Simulation summary

crystal  case  theory  remark  result
dangling bond on a silicon atom with two Si and one O nearest neighbors, in the vicinity of the SiO2/Si(001) interface  1.2 Å into the Si from interface 1, total charge 0, reaction: Si-H + H2O → Si-OH + H2  HSE06 + transition-state theory with a kT/h prefactor  one path at one site in one model; not checked against measurements  log10 of the zero-point-corrected forward rate per second (at 125 °C) -2.4; log10 of the zero-point-corrected forward rate per second (at 400 °C) 4.1
regular Si-N bond near the interface of nitrided SiO2 on 4H-SiC(11-20)  0.8 Å into the 4H-SiC from interface 1, total charge 0, reaction: among the atoms of Si-N + HF, a step that breaks F-H and forms Si-F and N-H  RPBE + transition-state theory with a kT/h prefactor  one path at one site in one model; a more direct path may be much lower; not checked against measurements  log10 of the zero-point-corrected forward rate per second (at 125 °C) -6.4; log10 of the zero-point-corrected forward rate per second (at 400 °C) 1.7; log10 of the zero-point-corrected reverse rate per second (at 125 °C) 2.6; log10 of the zero-point-corrected reverse rate per second (at 400 °C) 7.0
Si_2O≡Si dangling bond near the interface in Si(001)/SiO2/HfO2  0.6 Å into the Si from interface 1, the upper (001) face of Si against SiO2, total charge 0, reaction: Si• + HCl → Si-Cl + H  HISS + transition-state theory with a kT/h prefactor  one path at one site in one model; the released atom ends up bonded, not free; not checked against measurements  log10 of the zero-point-corrected forward rate per second (at 125 °C) 7.3; log10 of the zero-point-corrected forward rate per second (at 400 °C) 9.8
near-interfacial V_O in an amorphous Hf0.5Zr0.5O2/SiO2 bilayer, both layers amorphous  0.3 Å into the amorphous Hf0.5Zr0.5O2 from interface 1, total charge +1, reaction: H in the O vacancy → the vacancy + H on a nearby anion  HSE06 + transition-state theory with a kT/h prefactor  one path at one site in one model; an end point may not be fully relaxed; not checked against measurements  log10 of the zero-point-corrected forward rate per second (at 125 °C) -12.7; log10 of the zero-point-corrected forward rate per second (at 400 °C) -2.0